{"formula": "ZnTe", "sg": "F-43m", "case": "Cl on Te's site", "xc": "DD-RSH-CAM", "nearest-neighbour Cl–Zn distance, charge state +1 [angstrom]": 2.51, "magnitude of the Cl displacement from its lattice site for defect charge +1 [angstrom]": 0.22, "nearest-neighbour Cl–Zn distance, charge state -1 [angstrom]": 2.37, "magnitude of the Cl displacement from its lattice site for defect charge -1 [angstrom]": 0.86}